* bismuth scandium oxide (C2/c): GW (G₀W₀@r²SCAN) computed electronic band gap 4.24 eV
* Sr2IrAuN (P4/mmm): r2SCAN computed electronic band gap 0.00 eV
* Sr2Zn2O2TeSe (P3m1): HSE06 computed electronic band gap 1.94 eV
* CeCsI6In2 (R3): HSE06 computed electronic band gap 2.85 eV